{"compound": "Hf4CuZnGa2", "space_group": "#166", "method": "SevenNet-0 (machine-learned potential)", "bulk modulus [GPa]": 123}
{"compound": "Sn2Pb2SSeTe2", "space_group": "#160", "system": "superlattice with 2/2 periodicity", "method": "r2SCAN", "formation energy [eV/atom]": -0.45}
{"compound": "Co2AgAl", "space_group": "#123", "method": "HSE06", "magnetic moment [μB/atom]": 0.85}
{"compound": "SnSeS", "space_group": "#156", "system": "superlattice with 2/2 periodicity", "method": "rev-vdW-DF2", "hole mass (harmonic mean over directions) [m_e]": 1.117}